## amorphous InGaZnO4, In atom (neighbours O at 2.07, 2.10, 2.17, 2.17 and 2.18 Å; nearest metal Ga at 3.02 Å; 4.96 Å from the defect) at an O vacancy holding one H (charge 0; as H on metal; the missing O was bonded to 3 In and 1 Zn; nearest metals Zn at 1.8 Å, In at 2.2 Å, In at 2.4 Å, In at 2.4 Å and Ga at 3.7 Å)
LAK on r2SCAN geometries results
remark: a learned potential made the glass; it may ionize in a larger cell; this form is never the stable one in HSE06
local s spin magnetization inside the PAW sphere: 0.003 electrons
atomic p spin population (PAW sphere): 0.003 electrons
atomic d spin population ρ_d within the PAW radius: 0.001 electrons

## amorphous multicomponent oxide with In, Ga and Zn cations in a mole ratio of 3:2:1, O atom (neighbours Ga at 1.82 Å (which has 4 O), In at 2.15 Å (4 O), Zn at 2.16 Å (5 O), Zn at 2.28 Å (4 O); 2.67 Å from the defect) at an O vacancy with one H 2.8 Å away (charge 0; as H on metal; the missing O was bonded to 1 In, 1 Ga and 2 Zn; the metals nearest to the vacant site are Ga at 2.0 Å, In at 2.0 Å, Zn at 2.2 Å, Zn at 2.5 Å and In at 3.6 Å)
r2SCAN meta-GGA results
remark: a learned potential made the glass; it may ionize in a larger cell; this form is never the stable one in HSE06
local s spin magnetization inside the PAW sphere: 0.004 electrons
atomic p spin population (PAW sphere): 0.039 electrons

## amorphous Ga-Zn oxide (Ga:Zn = 2:1), O atom (neighbours Ga at 1.80 Å (which has 4 O), Ga at 1.94 Å (5 O), Ga at 1.97 Å (3 O); 2.9 Å from the defect) at an O vacancy with one H 3.0 Å away (charge 0; as H on metal; the missing O was bonded to 2 Ga and 2 Zn; the metals nearest to the vacant site are Ga at 1.9 Å, Zn at 2.1 Å, Ga at 2.1 Å, Zn at 3.2 Å and Ga at 3.2 Å)
HSE06 on r2SCAN geometries results
remark: a learned potential made the glass; this form is never the stable one in HSE06
local s spin magnetization inside the PAW sphere: 0.004 electrons
atomic p spin population (PAW sphere): 0.046 electrons

## non-crystalline In-Ga oxide of metal composition In:Ga = 1:2, Ga atom (neighbours O at 1.81, 1.84, 1.86 and 1.87 Å; nearest metal Ga at 2.93 Å; 7.22 Å from the defect) at an O vacancy holding one H (charge 0; as H on metal; the missing O was bonded to 4 Ga; nearest metals Ga at 1.7 Å, Ga at 2.0 Å, Ga at 2.1 Å, Ga at 2.1 Å and Ga at 3.3 Å)
r2SCAN meta-GGA results
remark: a learned potential made the glass; this form is never the stable one in HSE06
local s spin magnetization inside the PAW sphere: 0.003 electrons
atomic p spin population (PAW sphere): 0.004 electrons
atomic d spin population ρ_d within the PAW radius: 0.001 electrons

## non-crystalline Ga-Zn oxide of metal composition Ga:Zn = 1:1, O atom (neighbours Ga at 1.85 Å (which has 4 O), Ga at 1.90 Å (4 O), Ga at 1.93 Å (3 O); 3.18 Å from the defect) at an O vacancy holding one H (charge 0; as H on metal; the missing O was bonded to 1 Ga and 3 Zn; nearest metals Zn at 1.8 Å, Zn at 1.9 Å, Ga at 1.9 Å, Ga at 2.9 Å and Zn at 3.0 Å)
r2SCAN meta-GGA results
remark: a learned potential made the glass; it may ionize in a larger cell; this form is never the stable one in HSE06
local s spin magnetization inside the PAW sphere: 0.012 electrons
atomic p spin population (PAW sphere): 0.037 electrons

## amorphous multicomponent oxide with In, Ga and Zn cations in a mole ratio of 1:1:2, In atom (neighbours O at 2.06, 2.09, 2.11, 2.17 and 2.19 Å; nearest metal Ga at 3.17 Å; 4.07 Å from the defect) at an O vacancy with one H 4.0 Å away (charge 0; as H on metal; the missing O was bonded to 2 In and 2 Zn; the metals nearest to the vacant site are Ga at 1.8 Å, In at 2.0 Å, Zn at 2.1 Å, Zn at 2.8 Å and Zn at 3.3 Å)
r2SCAN meta-GGA results
remark: a learned potential made the glass; this form is never the stable one in HSE06
local s spin magnetization inside the PAW sphere: 0.002 electrons
atomic p spin population (PAW sphere): 0.001 electrons
atomic d spin population ρ_d within the PAW radius: 0.000 electrons

## amorphous In-Ga oxide (In:Ga = 1:1), O atom (neighbours Ga at 2.01 Å (which has 5 O), Ga at 2.02 Å (5 O), In at 2.22 Å (6 O), In at 2.25 Å (4 O); 4.38 Å from the defect) at an O vacancy holding one H (charge 0; as H on metal; the missing O was bonded to 1 In and 2 Ga; nearest metals In at 2.1 Å, Ga at 2.1 Å, Ga at 2.2 Å, Ga at 3.1 Å and In at 3.4 Å)
r2SCAN meta-GGA results
remark: a learned potential made the glass; this form is never the stable one in HSE06
local s spin magnetization inside the PAW sphere: 0.005 electrons
atomic p spin population (PAW sphere): 0.054 electrons

## amorphous In-Ga-Zn oxide (In:Ga:Zn = 1:3:6), H atom (neighbours Ga at 1.55 Å (which has 3 O); nearest O at 2.40 and 2.58 Å) at an O vacancy holding one H (charge 0; as H on metal; the missing O was bonded to 2 Ga and 1 Zn; nearest metals Ga at 1.7 Å, Zn at 2.0 Å, Ga at 2.3 Å, Zn at 3.2 Å and Ga at 3.3 Å)
LAK on r2SCAN geometries results
remark: a learned potential made the glass; this form is never the stable one in HSE06
local s spin magnetization inside the PAW sphere: 0.001 electrons

## amorphous In-Ga-Zn oxide (In:Ga:Zn = 1:4:1), H atom (neighbours Ga at 1.70 Å (which has 5 O), Ga at 1.77 Å (5 O); nearest O at 2.20 and 2.30 Å) at an O vacancy with one H 3.7 Å away (charge 0; as H on metal; the missing O was bonded to 3 Ga; the metals nearest to the vacant site are Ga at 1.5 Å, Zn at 2.1 Å, Ga at 2.6 Å, Ga at 3.1 Å and In at 4.0 Å)
HSE06 on r2SCAN geometries results
remark: a learned potential made the glass; this form is never the stable one in HSE06
local s spin magnetization inside the PAW sphere: 0.002 electrons

## amorphous In-Ga-Zn oxide (In:Ga:Zn = 5:1:6), In atom (neighbours O at 2.07, 2.15, 2.19, 2.19, 2.20 and 2.48 Å; nearest metal Zn at 2.91 Å; 5.59 Å from the defect) at an O vacancy with one H 2.7 Å away (charge 0; as H on metal; the missing O was bonded to 2 In and 2 Zn; the metals nearest to the vacant site are In at 2.0 Å, Zn at 2.0 Å, In at 2.2 Å, Zn at 2.7 Å and Ga at 3.6 Å)
HSE06 on r2SCAN geometries results
remark: a learned potential made the glass; this form is never the stable one in HSE06
local s spin magnetization inside the PAW sphere: 0.002 electrons
atomic p spin population (PAW sphere): 0.002 electrons
atomic d spin population ρ_d within the PAW radius: 0.001 electrons

## amorphous multicomponent oxide with In, Ga and Zn cations in a mole ratio of 3:1:1, In atom (neighbours O at 2.10, 2.10, 2.12, 2.22 and 2.26 Å; nearest metal Zn at 3.04 Å; 5.07 Å from the defect) at an O vacancy with one H 2.9 Å away (charge 0; as H on metal; the missing O was bonded to 2 In, 1 Ga and 1 Zn; the metals nearest to the vacant site are Ga at 1.6 Å, In at 2.2 Å, In at 2.3 Å, Zn at 2.4 Å and Ga at 3.2 Å)
LAK on r2SCAN geometries results
remark: a learned potential made the glass; the structure isn't a minimum in HSE06; it may ionize in a larger cell; this form is never the stable one in HSE06
local s spin magnetization inside the PAW sphere: 0.001 electrons
atomic p spin population (PAW sphere): 0.000 electrons
atomic d spin population ρ_d within the PAW radius: 0.000 electrons

## amorphous multicomponent oxide with In, Ga and Zn cations in a mole ratio of 2:1:1, Ga atom (neighbours O at 1.84, 1.89 and 1.95 Å; nearest metal In at 2.97 Å; 1.75 Å from the defect) with the most spin in its sphere at an O vacancy with one H 2.0 Å away (charge 0; as H on metal; the missing O was bonded to 1 In, 1 Ga and 1 Zn; the metals nearest to the vacant site are Ga at 1.7 Å, In at 2.3 Å, Zn at 2.6 Å, Zn at 2.9 Å and Ga at 3.4 Å)
HSE06 on r2SCAN geometries results
remark: a learned potential made the glass; this form is never the stable one in HSE06
local s spin magnetization inside the PAW sphere: 0.136 electrons
atomic p spin population (PAW sphere): 0.124 electrons
atomic d spin population ρ_d within the PAW radius: 0.003 electrons

## amorphous In-Ga-Zn oxide (In:Ga:Zn = 1:2:1), H atom (neighbours Ga at 1.57 Å (which has 4 O); nearest O at 2.29 and 2.64 Å) at an O vacancy with one H 3.7 Å away (charge 0; as H on metal; the missing O was bonded to 1 In and 2 Ga; the metals nearest to the vacant site are In at 1.7 Å, Ga at 1.8 Å, In at 2.7 Å, Ga at 2.8 Å and Ga at 3.2 Å)
r2SCAN meta-GGA results
remark: a learned potential made the glass; it may ionize in a larger cell; this form is never the stable one in HSE06
local s spin magnetization inside the PAW sphere: 0.005 electrons

## amorphous In-Ga-Zn oxide (In:Ga:Zn = 2:1:2), H atom (neighbours Zn at 1.64 Å (which has 3 O), Ga at 1.66 Å (4 O), In at 2.23 Å (4 O); nearest O at 2.33 and 2.48 Å) at an O vacancy with one H 3.6 Å away (charge 0; as H on metal; the missing O was bonded to 1 In, 1 Ga and 1 Zn; the metals nearest to the vacant site are In at 1.9 Å, In at 2.0 Å, In at 2.1 Å, In at 3.3 Å and In at 3.8 Å)
LAK on r2SCAN geometries results
remark: a learned potential made the glass; this form is never the stable one in HSE06
local s spin magnetization inside the PAW sphere: 0.004 electrons

## non-crystalline Ga-Zn oxide of metal composition Ga:Zn = 1:5, Ga atom (neighbours O at 1.86, 1.87 and 1.88 Å; nearest metal Zn at 2.68 Å; 1.86 Å from the defect) with the most spin in its sphere at an O vacancy holding one H (charge 0; as H on metal; the missing O was bonded to 1 Ga and 3 Zn; nearest metals Zn at 1.6 Å, Ga at 1.9 Å, Zn at 2.3 Å, Zn at 2.3 Å and Ga at 3.2 Å)
HSE06 on r2SCAN geometries results
remark: a learned potential made the glass; it may ionize in a larger cell; this form is never the stable one in HSE06
local s spin magnetization inside the PAW sphere: 0.146 electrons
atomic p spin population (PAW sphere): 0.111 electrons
atomic d spin population ρ_d within the PAW radius: 0.004 electrons

## amorphous Ga2O3, O atom (neighbours Ga at 1.83 Å (which has 4 O), Ga at 1.91 Å (5 O), Ga at 2.05 Å (5 O); 2.73 Å from the defect) at an O vacancy holding one H (charge 0; as H on metal; the missing O was bonded to 4 Ga; nearest metals Ga at 1.7 Å, Ga at 2.2 Å, Ga at 2.2 Å, Ga at 2.3 Å and Ga at 3.4 Å)
LAK on r2SCAN geometries results
remark: a learned potential made the glass; this form is never the stable one in HSE06
local s spin magnetization inside the PAW sphere: 0.011 electrons
atomic p spin population (PAW sphere): 0.049 electrons

## amorphous multicomponent oxide with In, Ga and Zn cations in a mole ratio of 1:3:2, Zn atom (neighbours O at 1.88, 1.92 and 1.93 Å; nearest metal Zn at 2.80 Å; 2.32 Å from the defect) at an O vacancy with one H 4.2 Å away (charge 0; as H on metal; the missing O was bonded to 2 In and 1 Ga; the metals nearest to the vacant site are Ga at 1.9 Å, Zn at 1.9 Å, Zn at 2.3 Å, In at 3.1 Å and Ga at 3.8 Å)
HSE06 on r2SCAN geometries results
remark: a learned potential made the glass; this form is never the stable one in HSE06
local s spin magnetization inside the PAW sphere: 0.004 electrons
atomic p spin population (PAW sphere): 0.008 electrons
atomic d spin population ρ_d within the PAW radius: 0.005 electrons

## amorphous multicomponent oxide with In, Ga and Zn cations in a mole ratio of 2:3:1, In atom (neighbours O at 2.04, 2.09, 2.09 and 2.20 Å; H at 2.08 Å; nearest metal In at 3.16 Å; 2.08 Å from the defect) at an O vacancy holding one H (charge 0; as H on metal; the missing O was bonded to 3 In; nearest metals In at 2.0 Å, In at 2.1 Å, Ga at 2.4 Å, In at 2.6 Å and Ga at 3.1 Å)
LAK on r2SCAN geometries results
remark: a learned potential made the glass; it may ionize in a larger cell; this form is never the stable one in HSE06
local s spin magnetization inside the PAW sphere: 0.002 electrons
atomic p spin population (PAW sphere): 0.002 electrons
atomic d spin population ρ_d within the PAW radius: 0.001 electrons

## amorphous multicomponent oxide with In, Ga and Zn cations in a mole ratio of 1:1:4, O atom (neighbours Zn at 1.98 Å (which has 5 O), Zn at 2.02 Å (4 O), Zn at 2.06 Å (4 O), In at 2.08 Å (3 O); 4.28 Å from the defect) at an O vacancy holding one H (charge 0; as H on metal; the missing O was bonded to 1 In and 2 Zn; nearest metals Zn at 1.6 Å, In at 2.1 Å, In at 2.5 Å, Ga at 3.0 Å and Zn at 3.0 Å)
r2SCAN meta-GGA results
remark: a learned potential made the glass; this form is never the stable one in HSE06
local s spin magnetization inside the PAW sphere: 0.005 electrons
atomic p spin population (PAW sphere): 0.065 electrons

## non-crystalline Ga-Zn oxide of metal composition Ga:Zn = 5:1, Ga atom (neighbours O at 1.79, 1.83, 1.89 and 1.89 Å; nearest metal Ga at 3.00 Å; 4.53 Å from the defect) at an O vacancy with one H 2.2 Å away (charge 0; as H on metal; the missing O was bonded to 2 Ga and 1 Zn; the metals nearest to the vacant site are Ga at 1.8 Å, Ga at 2.0 Å, Zn at 2.4 Å, Ga at 3.1 Å and Ga at 3.1 Å)
LAK on r2SCAN geometries results
remark: a learned potential made the glass; this form is never the stable one in HSE06
local s spin magnetization inside the PAW sphere: 0.003 electrons
atomic p spin population (PAW sphere): 0.004 electrons
atomic d spin population ρ_d within the PAW radius: 0.001 electrons

## amorphous multicomponent oxide with In, Ga and Zn cations in a mole ratio of 5:1:3, O atom (neighbours In at 2.08 Å (which has 4 O), In at 2.09 Å (5 O), In at 2.10 Å (6 O); 3.45 Å from the defect) at an O vacancy holding one H (charge 0; as H on metal; the missing O was bonded to 2 In and 2 Zn; nearest metals Zn at 2.0 Å, In at 2.1 Å, In at 2.1 Å, Zn at 3.2 Å and Zn at 3.5 Å)
HSE06 on r2SCAN geometries results
remark: a learned potential made the glass; it may ionize in a larger cell; this form is never the stable one in HSE06
local s spin magnetization inside the PAW sphere: 0.006 electrons
atomic p spin population (PAW sphere): 0.042 electrons